pristine W(110), N atom (in C5H15N2Si; bonded to 2 C and Si, and to W of the surface) of reacted SiMe2(NMe2)2 (split into C5H15N2Si (on W) and CH3 (on W)), adsorbate coverage of 0.88 per nm² | RPBE ΔSCF on r²SCAN+rVV10 geometries (remark: not checked against measurements; other products may be lower) | N 1s core-electron binding energy shift (ΔCEBE) from N attached to 2 C and one Si in an isolated SiMe2(NMe2)2 molecule after adding the work function of the surface without adsorbate: 0.09 eV
Si(110), with one H on each top Si atom, after replacing 7.2 H per nm² by Cl, 1.25 nm² cell | r²SCAN+rVV10 (remark: this method missed its lab check on level shifts) | vacuum level shift relative to the unmodified surface, referenced to the electrostatic potential deep in the slab: 1.07 eV
Gd,Si-codoped polar orthorhombic (Pca2_1) HfO2 with Gd on 6.25% and Si on 3.12% of the cation sites and compensating vacancies on 1.56% of the O sites, mechanically free, single SQS configuration Hf29Gd2SiO63, uniform polarization flip, spacer layers turn polar and polar layers turn into spacers | PBEsol (remark: not checked against measurements; includes an atom's hop to another site; the band's highest image may be no saddle; another path to the same state is lower) | energy barrier to polarisation reversal, ΔEb: 95.8 meV per formula unit
gas-phase dissociation Zr(NH2)2(NMe2)⁻ → Zr(NH2)2 + NMe2⁻ | ωB97M-V//ωB97X-D3(BJ) (remark: not checked against measurements; a ground state's spin is unsure; spin-contaminated) | dissociation energy at 0 K: 3.59 eV